[HSE06] (110) CuCo2Hf3 surface (P4/mmm), 8.9 Å film: theoretical Eg = 0.00 eV